First-principles data

a-Ge–P–Te–Se (10 at.% Ge, 5 at.% P, 7 at.% Te and 78 at.% Se) | r2SCAN+rVV10 (remark: a learned potential made the glass) | harmonic specific heat at 500 K 0.308 J/g·K | harmonic specific heat at 600 K 0.310 J/g·K
Ni–Pt–Al metallic glass (54 at.% Ni, 28 at.% Pt and 18 at.% Al) | r2SCAN (remark: a learned potential made the glass; some cells are partly ordered) | harmonic specific heat at 500 K 0.266 J/g·K | harmonic specific heat at 600 K 0.268 J/g·K
Co–Fe–B–P metallic glass (45 at.% Co, 29 at.% Fe, 9 at.% B and 17 at.% P) | r2SCAN (remark: a learned potential made the glass) | harmonic specific heat at 500 K 0.485 J/g·K | harmonic specific heat at 600 K 0.492 J/g·K
amorphous W52Zr48 | r2SCAN (remark: a learned potential made the glass) | harmonic specific heat at 500 K 0.176 J/g·K | harmonic specific heat at 600 K 0.177 J/g·K
a-As–Te–Se (8 at.% As, 84 at.% Te and 8 at.% Se) | r2SCAN+rVV10 (remark: a learned potential made the glass) | harmonic specific heat at 100 K 0.176 J/g·K | harmonic specific heat at 150 K 0.192 J/g·K | harmonic specific heat at 200 K 0.199 J/g·K | harmonic specific heat at 250 K 0.202 J/g·K | harmonic specific heat at 300 K 0.204 J/g·K | harmonic specific heat at 400 K 0.206 J/g·K
a-InSiAlZnOx (In:Si:Al:Zn = 55:25:13:7) | r2SCAN+rVV10 (remark: a learned potential made the glass) | harmonic specific heat at 100 K 0.190 J/g·K | harmonic specific heat at 150 K 0.279 J/g·K | harmonic specific heat at 200 K 0.349 J/g·K | harmonic specific heat at 250 K 0.404 J/g·K | harmonic specific heat at 300 K 0.446 J/g·K | harmonic specific heat at 400 K 0.504 J/g·K
a-ZnInGeSiOx (Zn:In:Ge:Si = 65:14:13:8) | r2SCAN+rVV10 (remark: a learned potential made the glass) | harmonic specific heat at 100 K 0.223 J/g·K | harmonic specific heat at 150 K 0.317 J/g·K | harmonic specific heat at 200 K 0.388 J/g·K | harmonic specific heat at 250 K 0.441 J/g·K | harmonic specific heat at 300 K 0.480 J/g·K | harmonic specific heat at 400 K 0.531 J/g·K
amorphous Zr41Ti25La23Sr11 oxide | r2SCAN+rVV10 (remark: a learned potential made the glass) | harmonic specific heat at 500 K 0.525 J/g·K | harmonic specific heat at 600 K 0.541 J/g·K
amorphous aluminum yttrium oxide (Y/(Al+Y) = 0.31) | r2SCAN+rVV10 (remark: a learned potential made the glass) | harmonic specific heat at 100 K 0.213 J/g·K | harmonic specific heat at 150 K 0.345 J/g·K | harmonic specific heat at 200 K 0.457 J/g·K | harmonic specific heat at 250 K 0.545 J/g·K | harmonic specific heat at 300 K 0.614 J/g·K | harmonic specific heat at 400 K 0.707 J/g·K
Co–Ga–Zr–B metallic glass (75 at.% Co, 12 at.% Ga, 7 at.% Zr and 6 at.% B) | r2SCAN (remark: a learned potential made the glass) | harmonic specific heat at 100 K 0.231 J/g·K | harmonic specific heat at 150 K 0.306 J/g·K | harmonic specific heat at 200 K 0.345 J/g·K | harmonic specific heat at 250 K 0.367 J/g·K | harmonic specific heat at 300 K 0.381 J/g·K | harmonic specific heat at 400 K 0.396 J/g·K
amorphous titanium hafnium oxide (Ti0.88Hf0.12O2) | r2SCAN+rVV10 (remark: a learned potential made the glass) | harmonic specific heat at 500 K 0.687 J/g·K | harmonic specific heat at 600 K 0.713 J/g·K
amorphous hafnium titanium zirconium oxide (Ti/(Hf+Ti+Zr) = 0.35, Zr/(Hf+Ti+Zr) = 0.14) | r2SCAN+rVV10 (remark: a learned potential made the glass) | harmonic specific heat at 500 K 0.435 J/g·K | harmonic specific heat at 600 K 0.450 J/g·K
a-Sn–As–Sb–Se (15 at.% Sn, 50 at.% As, 5 at.% Sb and 30 at.% Se) | r2SCAN+rVV10 (remark: a learned potential made the glass) | harmonic specific heat at 100 K 0.213 J/g·K | harmonic specific heat at 150 K 0.250 J/g·K | harmonic specific heat at 200 K 0.267 J/g·K | harmonic specific heat at 250 K 0.276 J/g·K | harmonic specific heat at 300 K 0.281 J/g·K | harmonic specific heat at 400 K 0.286 J/g·K
amorphous Fe49Co27B14Al10 | r2SCAN (remark: a learned potential made the glass; some cells are partly ordered) | harmonic specific heat at 500 K 0.501 J/g·K | harmonic specific heat at 600 K 0.508 J/g·K
a-SiN (atomic ratio Si:N = 91:9, 2.351 g/cc) | r2SCAN+rVV10 (remark: a learned potential made the glass) | harmonic specific heat at 100 K 0.289 J/g·K | harmonic specific heat at 150 K 0.458 J/g·K | harmonic specific heat at 200 K 0.583 J/g·K | harmonic specific heat at 250 K 0.670 J/g·K | harmonic specific heat at 300 K 0.730 J/g·K | harmonic specific heat at 400 K 0.804 J/g·K
a-B–C–N (66 at.% B, 8 at.% C and 26 at.% N, 3.087 g/cc) | r2SCAN+rVV10 (remark: a learned potential made the glass; the glass is under strong stress) | harmonic specific heat at 100 K 0.0903 J/g·K | harmonic specific heat at 150 K 0.247 J/g·K | harmonic specific heat at 200 K 0.446 J/g·K | harmonic specific heat at 250 K 0.655 J/g·K | harmonic specific heat at 300 K 0.854 J/g·K | harmonic specific heat at 400 K 1.18 J/g·K
a-ZnAlOx (Zn:Al = 60:40) | r2SCAN+rVV10 (remark: a learned potential made the glass) | harmonic specific heat at 100 K 0.243 J/g·K | harmonic specific heat at 150 K 0.359 J/g·K | harmonic specific heat at 200 K 0.453 J/g·K | harmonic specific heat at 250 K 0.525 J/g·K | harmonic specific heat at 300 K 0.580 J/g·K | harmonic specific heat at 400 K 0.653 J/g·K
a-SiBC (atomic ratio Si:B:C = 19:28:53, 2.455 g/cc) | r2SCAN+rVV10 (remark: a learned potential made the glass) | harmonic specific heat at 100 K 0.161 J/g·K | harmonic specific heat at 150 K 0.343 J/g·K | harmonic specific heat at 200 K 0.532 J/g·K | harmonic specific heat at 250 K 0.705 J/g·K | harmonic specific heat at 300 K 0.856 J/g·K | harmonic specific heat at 400 K 1.09 J/g·K
amorphous Ge49Te33Se18 | r2SCAN+rVV10 (remark: a learned potential made the glass) | harmonic specific heat at 500 K 0.268 J/g·K | harmonic specific heat at 600 K 0.269 J/g·K
a-AlSiPLiOx (Al:Si:P:Li = 47:29:15:9) | r2SCAN+rVV10 (remark: a learned potential made the glass) | harmonic specific heat at 500 K 1.02 J/g·K | harmonic specific heat at 600 K 1.08 J/g·K
a-ZrAlTiOx (Zr:Al:Ti = 66:22:12) | r2SCAN+rVV10 (remark: a learned potential made the glass) | harmonic specific heat at 100 K 0.183 J/g·K | harmonic specific heat at 150 K 0.299 J/g·K | harmonic specific heat at 200 K 0.393 J/g·K | harmonic specific heat at 250 K 0.464 J/g·K | harmonic specific heat at 300 K 0.516 J/g·K | harmonic specific heat at 400 K 0.583 J/g·K
a-HfZrYOx (Hf:Zr:Y = 63:27:10) | r2SCAN+rVV10 (remark: a learned potential made the glass) | harmonic specific heat at 500 K 0.372 J/g·K | harmonic specific heat at 600 K 0.384 J/g·K
a-Si-Mg-Y-B-O-N (cation ratio Si:Mg:Y:B = 62:17:11:10, N/(N+O) = 0.2) | r2SCAN+rVV10 (remark: a learned potential made the glass) | harmonic specific heat at 100 K 0.241 J/g·K | harmonic specific heat at 150 K 0.387 J/g·K | harmonic specific heat at 200 K 0.509 J/g·K | harmonic specific heat at 250 K 0.610 J/g·K | harmonic specific heat at 300 K 0.693 J/g·K | harmonic specific heat at 400 K 0.816 J/g·K
a-Hf-Mg-Al-O-N (cation ratio Hf:Mg:Al = 74:19:7, N/(N+O) = 0.48) | r2SCAN+rVV10 (remark: a learned potential made the glass) | harmonic specific heat at 500 K 0.336 J/g·K | harmonic specific heat at 600 K 0.348 J/g·K